DFT results

Compound & Space group & experimental value & Functional & Result \\
\hline
Ca4Bi6O13 & Amm2, orthorhombic & - & r²SCAN & refractive index na (E ∥ a) 2.369; refractive index for light polarized along the b axis 2.160; index of refraction for c-polarized light 2.163 \\
BaSrMgAsP & Cmc21 & - & r²SCAN & refractive index na (E ∥ a) 2.731; refractive index for light polarized along the b axis 2.715; index of refraction for c-polarized light 2.757 \\
Ag3AsS4 & I-42m & - & r²SCAN & ordinary index of refraction no (E ⊥ c) 2.816; index of refraction for c-polarized light 2.869 \\
Sr2BiVO6 & Cmc21 & - & r²SCAN & refractive index na (E ∥ a) 1.852; refractive index for light polarized along the b axis 1.854; index of refraction for c-polarized light 2.011 \\
CuAu-ordered InAlAs2 & P-4m2 & - & r²SCAN and r²SCAN+rVV10 & ordinary index of refraction no (E ⊥ c) 3.129; index of refraction for c-polarized light 3.130 \\
BaSe2S & P-42_1m, tetragonal & - & r²SCAN and r²SCAN+rVV10 & ordinary index of refraction no (E ⊥ c) 2.593; index of refraction for c-polarized light 2.410 \\
kurgantaite (SrCaB5O9Cl·H2O) & - & - & r²SCAN & refractive index n for polarisation along θ = 45° from z, φ = 65° from x 1.651; refractive index n for polarisation along θ = 46° from z, φ = −103° from x 1.654; refractive index n for polarisation along θ = 84° from z, φ = 161° from x 1.682 \\
germanium difluoride (GeF2) & P2_12_12_1, orthorhombic & - & r²SCAN and r²SCAN+rVV10 & refractive index na (E ∥ a) 1.702; refractive index for light polarized along the b axis 1.778; index of refraction for c-polarized light 1.747 \\
ordered W0.75Mo0.25SeS & P3m1, trigonal & - & r²SCAN and r²SCAN+rVV10 & ordinary index of refraction no (E ⊥ c) 3.788; index of refraction for c-polarized light 2.442 \\
SrPdWO6 & P312, trigonal & - & r²SCAN & ordinary index of refraction no (E ⊥ c) 2.472; index of refraction for c-polarized light 1.815 \\
GaSiAsSe & P3m1 & - & r²SCAN and r²SCAN+rVV10 & ordinary index of refraction no (E ⊥ c) 3.010; index of refraction for c-polarized light 2.521 \\
Ba3MgTiWO9 & P63mc & - & r²SCAN & ordinary index of refraction no (E ⊥ c) 2.030; index of refraction for c-polarized light 2.044 \\
InSn(BF4)F2 & C2 & - & r²SCAN & refractive index n for polarisation along θ = 6° from z, φ = 0° from x 1.569; refractive index n for polarisation along θ = 84° from z, φ = 180° from x 1.573; refractive index for light polarized along the b axis 1.629 \\
hexagonal potassium hexafluorosilicate & P6_3mc, hexagonal & K2SiF6 (hieratite, Fm-3m): refractive index 1.4, refractive index 1.34 (at 589 nm) & r²SCAN & ordinary index of refraction no (E ⊥ c) 1.386; index of refraction for c-polarized light 1.379 \\
BaAu2GeS4 & I222, orthorhombic & - & r²SCAN and r²SCAN+rVV10 & refractive index na (E ∥ a) 2.642; refractive index for light polarized along the b axis 2.461; index of refraction for c-polarized light 2.391 \\
ZnIn2Se2S2 & C2, monoclinic & - & r²SCAN and r²SCAN+rVV10 & refractive index n for polarisation along θ = 1° from z, φ = 180° from x 2.483; refractive index for light polarized along the b axis 2.483; refractive index na (E ∥ a) 2.529 \\
Y4Ti2Nb2O15 & Imm2 & - & r²SCAN & refractive index na (E ∥ a) 2.382; refractive index for light polarized along the b axis 2.321; index of refraction for c-polarized light 2.306 \\
Ga3BN4 & Cm, monoclinic & - & r²SCAN & refractive index n for polarisation along θ = 62° from z, φ = 180° from x 2.304; refractive index for light polarized along the b axis 2.311; refractive index n for polarisation along θ = 28° from z, φ = 0° from x 2.351 \\
HgBeTe2 & I-42d, tetragonal & - & r²SCAN & ordinary index of refraction no (E ⊥ c) 3.130; index of refraction for c-polarized light 2.964 \\
HoAl3(BO3)4 & R32 & - & r²SCAN & ordinary index of refraction no (E ⊥ c) 1.778; index of refraction for c-polarized light 1.705 \\
NaLa(SO4)2·H2O & P3121 & refractive index 1.564 (single crystal, at 589 nm, in the basal plane), refractive index 1.586 (single crystal, at 589 nm, along c) & r²SCAN & ordinary index of refraction no (E ⊥ c) 1.579; index of refraction for c-polarized light 1.628 \\
Ba2Cu2SeSF2 & P4mm, tetragonal & - & r²SCAN & ordinary index of refraction no (E ⊥ c) 2.406; index of refraction for c-polarized light 2.042 \\
AgHg2BS4 & Pmn21 & - & r²SCAN & refractive index na (E ∥ a) 2.783; refractive index for light polarized along the b axis 2.795; index of refraction for c-polarized light 2.929 \\
BaAg2SnSe3S & P1, triclinic & - & r²SCAN & refractive index n for polarisation along θ = 89° from z, φ = −128° from x 2.471; refractive index n for polarisation along θ = 49° from z, φ = −37° from x 2.649; refractive index n for polarisation along θ = 41° from z, φ = 141° from x 2.757 \\
BiAlTeCl4 & I-4, tetragonal & - & r²SCAN & ordinary index of refraction no (E ⊥ c) 1.993; index of refraction for c-polarized light 1.976 \\
lithium hexafluorosilicate (Li2SiF6) & P321, trigonal & - & r²SCAN & ordinary index of refraction no (E ⊥ c) 1.392; index of refraction for c-polarized light 1.384 \\
copper aluminum ditelluride (CuAlTe2) & Pm, monoclinic & CuAlTe2 (chalcopyrite, I-42d): refractive index 3.3 & r²SCAN & refractive index n for polarisation along θ = 8° from z, φ = 0° from x 2.578; refractive index for light polarized along the b axis 2.848; refractive index n for polarisation along θ = 82° from z, φ = 180° from x 2.869 \\
strontium titanate (SrTiO3) & P4mm, tetragonal & SrTiO3 (Pm-3m): refractive index 2.409 (single crystal, at 589 nm); SrTiO3 (cubic, Pm-3m): refractive index 2.409 (at 589 nm, synthetic) & r²SCAN & ordinary index of refraction no (E ⊥ c) 2.364; index of refraction for c-polarized light 2.327 \\
GaOF & P41212 & - & r²SCAN & ordinary index of refraction no (E ⊥ c) 1.685; index of refraction for c-polarized light 1.752 \\
In2AlAsSe3 & Cm, monoclinic & - & r²SCAN and r²SCAN+rVV10 & refractive index n for polarisation along θ = 70° from z, φ = 0° from x 2.667; refractive index for light polarized along the b axis 2.700; refractive index n for polarisation along θ = 20° from z, φ = 180° from x 2.744 \\
Mg3BiSb & P3m1 & - & r²SCAN & ordinary index of refraction no (E ⊥ c) 3.495; index of refraction for c-polarized light 3.740 \\
ordered Cd0.25Zn0.75Se & Amm2, orthorhombic & - & r²SCAN & refractive index na (E ∥ a) 2.539; refractive index for light polarized along the b axis 2.546; index of refraction for c-polarized light 2.543 \\